We ran LDA on Ge2SiN4 [P21/m] (under biaxial strain of +1.5% in the (001) plane) and found that its theoretical bandgap energy is 3.22 eV.